Crystal & Symmetry & Case & Functional & Result \\
\hline
NiFeHf & P4̄m2 & 2/2 SL & GGA-PBE & DOS within ~0.4 eV of EF 0.961 states/eV per atom; near-EF spin polarization -27.54 %; largest local magnetic moment (spin contribution) 1.722 Bohr magnetons \\
WV & P4/nmm & 2/2 SL & GGA-PBE & DOS within ~0.4 eV of EF 0.831 states/eV per atom; direction-averaged ωp 7.071 eV; intraband plasma energy for polarisation parallel to the basal plane 7.035 eV; c-axis Drude plasma frequency 7.142 eV; orientation-averaged ρλ product 6.105 10⁻¹⁶ Ω m²; basal-plane ρλ 6.057 10⁻¹⁶ Ω m² \\
Cu₂CeSiGe & I4mm & - & GGA-PBEsol & DOS within ~0.4 eV of EF 1.067 states/eV per atom; near-EF spin polarization 41.91 %; largest local magnetic moment (spin contribution) 0.382 Bohr magnetons \\
NiPtSiGe & P2₁ & 2/2 SL & r²SCAN & DOS within ~0.4 eV of EF 0.291 states/eV per atom \\